r2SCAN + spin-orbit coupling predicts that holes in the valence band of AgAuTe (C2/m) (remark: The undoped crystal's own electrons and holes change the coefficient by 10 μV/K or more up to 10²¹ per cm³ at 300 K, up to 10²¹ at 600 K and up to 10²¹ at 900 K, and the second set's often at heavier doping and lower temperature too. Those values hang on the overlap, and on giving electrons and holes the same relaxation time. r2SCAN can close a real gap. HSE06 gives these bands no gap) has a Seebeck coefficient at 900 K (doping 1e+18 per cm³) of 19 μV/K, a Seebeck coefficient at 900 K (doping 1e+19 per cm³) of 19 μV/K, a Seebeck coefficient at 900 K (doping 1e+20 per cm³) of 22 μV/K and a Seebeck coefficient at 900 K (doping 1e+21 per cm³) of 34 μV/K.

r2SCAN + spin-orbit coupling predicts that n-type conduction in MgHgS2 (P3m1) has a Seebeck coefficient at 900 K (doping 1e+18 per cm³) of -407 μV/K, a Seebeck coefficient at 900 K (doping 1e+19 per cm³) of -219 μV/K and a Seebeck coefficient at 900 K (doping 1e+20 per cm³) of -80 μV/K.

HSE06 + spin-orbit coupling gives n-type conduction in PbGe(PO4)2 (C2/c) a Seebeck coefficient at 900 K (doping 1e+18 per cm³) of -662 μV/K, a Seebeck coefficient at 900 K (doping 1e+19 per cm³) of -464 μV/K, a Seebeck coefficient at 900 K (doping 1e+20 per cm³) of -271 μV/K and a Seebeck coefficient at 900 K (doping 1e+21 per cm³) of -107 μV/K.

r2SCAN + spin-orbit coupling predicts that n-type conduction in PbTe (P6_3/mmc) (remark: The undoped crystal's own electrons and holes change the coefficient by 10 μV/K or more up to 10¹⁹ per cm³ at 300 K, up to 10²⁰ at 600 K and up to 10²⁰ at 900 K, and the second set's often at heavier doping and lower temperature too. Those values, of which some even have their sign reversed, hang on the overlap, and on giving electrons and holes the same relaxation time. r2SCAN can close a real gap. HSE06 gives these bands no gap) has a Seebeck coefficient at 900 K (doping 1e+18 per cm³) of 1 μV/K, a Seebeck coefficient at 900 K (doping 1e+19 per cm³) of -3 μV/K, a Seebeck coefficient at 900 K (doping 1e+20 per cm³) of -45 μV/K and a Seebeck coefficient at 900 K (doping 1e+21 per cm³) of -64 μV/K.

HSE06 + spin-orbit coupling predicts that holes in C3H4AgN3 (Pna21) has a Seebeck coefficient at 900 K (doping 1e+18 per cm³) of 799 μV/K, a Seebeck coefficient at 900 K (doping 1e+19 per cm³) of 600 μV/K, a Seebeck coefficient at 900 K (doping 1e+20 per cm³) of 402 μV/K and a Seebeck coefficient at 900 K (doping 1e+21 per cm³) of 202 μV/K.

HSE06 + spin-orbit coupling gives n-type conduction in γ-CaSO4 (P6_222) a Seebeck coefficient at 900 K (doping 1e+18 per cm³) of -578 μV/K, a Seebeck coefficient at 900 K (doping 1e+19 per cm³) of -380 μV/K, a Seebeck coefficient at 900 K (doping 1e+20 per cm³) of -192 μV/K and a Seebeck coefficient at 900 K (doping 1e+21 per cm³) of -63 μV/K.

r2SCAN + spin-orbit coupling gives n-type conduction in Ca3Al2P4 (C2/c) a Seebeck coefficient at 900 K (doping 1e+18 per cm³) of -674 μV/K, a Seebeck coefficient at 900 K (doping 1e+19 per cm³) of -476 μV/K, a Seebeck coefficient at 900 K (doping 1e+20 per cm³) of -287 μV/K and a Seebeck coefficient at 900 K (doping 1e+21 per cm³) of -138 μV/K.

r2SCAN + spin-orbit coupling predicts that n-type conduction in Ba2BiVO6 (Cmc2_1) has a Seebeck coefficient at 900 K (doping 1e+18 per cm³) of -678 μV/K, a Seebeck coefficient at 900 K (doping 1e+19 per cm³) of -479 μV/K, a Seebeck coefficient at 900 K (doping 1e+20 per cm³) of -280 μV/K and a Seebeck coefficient at 900 K (doping 1e+21 per cm³) of -74 μV/K.

r2SCAN + spin-orbit coupling predicts that n-type conduction in CaMgSi (Pnma) (remark: The undoped crystal's own electrons and holes change the coefficient by 10 μV/K or more up to 10¹⁸ per cm³ at 300 K, up to 10²⁰ at 600 K and up to 10²⁰ at 900 K, and the second set's often at heavier doping and lower temperature too. Those values hang on the gap, and on giving electrons and holes the same relaxation time. r2SCAN usually makes a gap too narrow. HSE06 gives these bands a gap of 0.29 eV) has a Seebeck coefficient at 900 K (doping 1e+18 per cm³) of -31 μV/K, a Seebeck coefficient at 900 K (doping 1e+19 per cm³) of -57 μV/K, a Seebeck coefficient at 900 K (doping 1e+20 per cm³) of -204 μV/K and a Seebeck coefficient at 900 K (doping 1e+21 per cm³) of -130 μV/K.

HSE06 + spin-orbit coupling gives n-type conduction in BaYAgTeSe2 (Cmcm) a Seebeck coefficient at 900 K (doping 1e+18 per cm³) of -608 μV/K, a Seebeck coefficient at 900 K (doping 1e+19 per cm³) of -411 μV/K, a Seebeck coefficient at 900 K (doping 1e+20 per cm³) of -219 μV/K and a Seebeck coefficient at 900 K (doping 1e+21 per cm³) of -74 μV/K.

HSE06 + spin-orbit coupling predicts that n-type conduction in ZnBeTe2 (P-4m2) has a Seebeck coefficient at 900 K (doping 1e+18 per cm³) of -595 μV/K, a Seebeck coefficient at 900 K (doping 1e+19 per cm³) of -402 μV/K, a Seebeck coefficient at 900 K (doping 1e+20 per cm³) of -244 μV/K and a Seebeck coefficient at 900 K (doping 1e+21 per cm³) of -128 μV/K.

r2SCAN + spin-orbit coupling gives holes in NbS2Br2 (P-1) a Seebeck coefficient at 900 K (doping 1e+18 per cm³) of 755 μV/K, a Seebeck coefficient at 900 K (doping 1e+19 per cm³) of 558 μV/K, a Seebeck coefficient at 900 K (doping 1e+20 per cm³) of 359 μV/K and a Seebeck coefficient at 900 K (doping 1e+21 per cm³) of 155 μV/K.